Calculated properties

low-density amorphous structure of InGaZnO4 at 4.75 grams per cubic centimetre, H atom (neighbours Ga at 1.60 Å (which has 3 O), In at 2.33 Å (4 O); nearest O at 2.74 and 2.78 Å) at an O vacancy holding one H (charge 0; as H on metal; the missing O was bonded to 2 In and 1 Ga; nearest metals Ga at 1.8 Å, In at 2.3 Å, Zn at 2.9 Å, In at 3.0 Å and Ga at 3.1 Å)
functional: r2SCAN meta-GGA
remark: a learned potential made the glass; this form is never the stable one in HSE06
s contribution to the local spin moment in the PAW sphere: 0.002 electrons